First-principles data

- trigonal Zn3Mg3S4Se2 [P3m1, no. 156]: DFT-PBEsol hole mass (harmonic mean over directions) 0.434 m_e
- C28H12F4N4O2S2 [P-1], at 3 GPa: rVV10 (remark: doubtful: the gap is so narrow that the bands may be inverted) hole mass (harmonic mean over directions) 0.853 m_e
- tetragonal Bi2OSe2 [P4/nmm, no. 129], under 2 GPa: r2SCAN+D3(BJ) hole mass (harmonic mean over directions) 0.171 m_e
- tetragonal Sr2Ba2Se3Te [I4/mmm, no. 139]: DFT-PBEsol hole mass (harmonic mean over directions) 0.374 m_e
- CsIBr [C2/m], C2/m order with 100% unlike pairs: DFT-r2SCAN (remark: doubtful) hole mass (harmonic mean over directions) 2.143 m_e
- cubic Li4HF3 [Pm-3m, no. 221], -0.75% uniaxial strain parallel to [111]: WC hole mass (harmonic mean over directions) 2.078 m_e, energy relative to the unstrained cell 0.183 meV/atom, uniaxial stress, positive in tension -0.977 GPa
- rhombohedral Ni2Ca5Sr3S12 [R32, no. 155], -1.6% biaxial strain parallel to (11-20): DFT-r2SCAN hole mass (harmonic mean over directions) 0.674 m_e, energy relative to the unstrained cell 3.833 meV/atom, mean in-plane stress, positive in tension -1.671 GPa
- rhombohedral As2O3 [R3m, no. 160], -2% uniaxial strain parallel to [1-100]: rVV10 (remark: doubtful: it relaxed to a cell whose proportions differ from the given one's by over 8%) hole mass (harmonic mean over directions) 1.105 m_e, energy relative to the unstrained cell 2.488 meV/atom, uniaxial stress, positive in tension -2.190 GPa
- PbMn2F6 [P-31m]: DFT-PBEsol (remark: doubtful) hole mass (harmonic mean over directions) 2.809 m_e
- orthorhombic ScBN2 [Pmma, no. 51]: rev-vdW-DF2 hole mass (harmonic mean over directions) 0.594 m_e
- monoclinic H8NC3Cl [P2_1/c, no. 14], +1.2% uniaxial strain parallel to [010]: r2SCAN+D3(BJ)-ATM hole mass (harmonic mean over directions) 2.956 m_e, energy relative to the unstrained cell 0.061 meV/atom, uniaxial stress, positive in tension 0.195 GPa
- La5AgS8 [I-4]: DFT-r2SCAN hole mass (harmonic mean over directions) 1.159 m_e
- monoclinic ordered Ga0.5Al0.5N [Cm, no. 8], +1.5% biaxial strain parallel to (100): GLLB-SC hole mass (harmonic mean over directions) 0.571 m_e
- B5PAs3Sb [R3m], +0.5% biaxial strain in the (0001) plane: TASK hole mass (harmonic mean over directions) 0.240 m_e
- monoclinic InAlGa4Sc2O12 [C2, no. 5], uniaxial [100] strain of +2%, laterally clamped: DFT-r2SCAN (remark: doubtful) hole mass (harmonic mean over directions) 2.384 m_e
- orthorhombic SO2 [Aea2, no. 41], -2% uniaxial strain parallel to [010]: r2SCAN+D3(BJ) hole mass (harmonic mean over directions) 1.802 m_e, energy relative to the unstrained cell 0.603 meV/atom, uniaxial stress, positive in tension -0.378 GPa
- orthorhombic Li2Ba2AsBi [Ama2, no. 40]: BEEF-vdW hole mass (harmonic mean over directions) 0.235 m_e
- C8H10 [P21/c], at 2 GPa: r2SCAN+D3(BJ) (remark: doubtful) hole mass (harmonic mean over directions) 3.765 m_e
- monoclinic Cd3Zn2SeTe4 [Cm, no. 8]: DFT-PBEsol hole mass (harmonic mean over directions) 0.159 m_e
- tetragonal SnCs2Cl2At2 [I4/mmm, no. 139], under 1 GPa: SCAN hole mass (harmonic mean over directions) 0.293 m_e
- tetragonal Cs2N3Br [P4/mbm, no. 127]: PBEsol+D3(BJ) (remark: doubtful) hole mass (harmonic mean over directions) 2.748 m_e
- triclinic C14H12N2O4 [P-1, no. 2], +1.6% biaxial strain parallel to (001): rVV10 (remark: doubtful) hole mass (harmonic mean over directions) 4.395 m_e
- BeHg3Te3S [R3m]: DFT-PBEsol hole mass (harmonic mean over directions) 0.114 m_e
- zinc-blende BeS [F-43m], +1.5% biaxial strain in the (111) plane, other dimensions held: DFT-PBEsol hole mass (harmonic mean over directions) 0.476 m_e, energy relative to the unstrained cell 4.686 meV/atom, mean in-plane stress, positive in tension 3.488 GPa